First-principles data

[B3LYP-D4/C-PCM with no outer waters] [RuF₅(H₂O)]- (solvent: water), octahedrally coordinated, triplet spin state: O-H bond length of the most positive H = 0.974 Å, zero-point energy = 92.8 kJ/mol, coordination number of Ru = 6
[ωB97M-V without VV10//ωB97X-D3(BJ)] gaseous Hf(OEt)3, name: triethoxohafnium: dipole moment = 0.42 D
[r2SCAN-D4//ωB97X-D3(BJ)] gaseous Ru(EtCp)(CO)2, name: dicarbonyl(ethylcyclopentadienyl)ruthenium (remark: not checked against measurements): vertical ionization energy = 7.03 eV, adiabatic ionization energy (the cation is rearranged) = 6.78 eV, vertical electron affinity = 1.28 eV, adiabatic electron affinity = 1.81 eV, anion vertical detachment energy = 2.29 eV
[RPBE on r2SCAN geometries] TaSi2 (space group P6222), Na on Si's site, rich limits set by the pure elements or spontaneous vacancies, ignoring other compounds (remark: not checked against measurements): solution energy (Ta-rich, Na from bulk Na) = 2.46 eV, solution energy (Si-rich, Na from bulk Na) = 3.12 eV
[r2SCAN ΔSCF on HSE06 geometries] Si4O5N2 on Si(001), Si atom (bonded to 1 O at 1.65 Å and 3 Si at 2.35 to 2.37 Å; 4.1 Å from the defect's centre; 2.3 Å into the Si from the interface) at interstitial H (charge -1; 0.7 Å into the Si from the interface) in a stack (remark: atoms' shifts narrowly missed their lab check; one small model of the interface; the frozen core made Si's shifts 12% too large in test molecules): core-level Si 2p binding-energy shift (relative to the mean line inside the Si without the defect) = 0.28 eV
[r2SCAN+rVV10//rev-vdW-DF2] reaction SiHN(C(CH3)(NCH(CH3)2))(CH(CH3)2)* → iPr-amd* + SiH* on Ni/Si-terminated NiSi(010) (axes b < a < c), iPr-amd: N,N'-diisopropylacetamidinate (remark: not checked against measurements): reaction energy (each species adsorbed separately) = -0.81 eV
[ωB97M-V//ωB97X-D3(BJ)] gas-phase dissociative electron attachment e⁻ + tBuOH → CH3C(CH2)(CH3)OH + H⁻, parent molecule: tert-butanol (remark: not checked against measurements): thermochemical threshold energy at 0 K = 3.58 eV
[RPBE] a single Ir adatom at a close-packed step of fcc Co(100) (remark: the same calculation in r2SCAN+rVV10 missed its lab check on metal adatoms; the adatom is metastable, as it's lower once it enters or rearranges the surface): adsorption energy at the step's foot, from the free atom (negative if bound) = -5.909 eV